Simulation summary

| crystal | symmetry | functional | result |
|---|---|---|---|
| monoclinic UCuBr₆ | No. 5 | r²SCAN+rVV10 | spontaneous magnetization 0.047 T |
| hexagonal Sn₃ZnRu₂Mg₃ | No. 189 | r2SCAN | nearest-neighbour bond length d(Mg–Zn) 2.66 Å; nearest-neighbour bond length d(Mg–Ru) 2.71 Å; nearest-neighbour bond length d(Ru–Sn) 2.85 Å |